Task: estimate the PBEsol result for PdPtTe2Se2 (#10).
Answer: E_f -0.36 eV atom⁻¹

Task: estimate the MACE-MPA-0 (machine-learned potential) result for tantalum tungsten carbide (Ta2WC3) (#139).
Answer: E_f -0.38 eV atom⁻¹

Task: estimate the PET-OMat-S (machine-learned potential) result for RuIn3 (P42/mnm).
Answer: E_f -0.15 eV atom⁻¹

Task: estimate the revTPSS result for Fe5Co3 intermetallic (#229) (remark: doubtful: it includes the strain energy of another functional's geometry).
Answer: E_f -0.07 eV atom⁻¹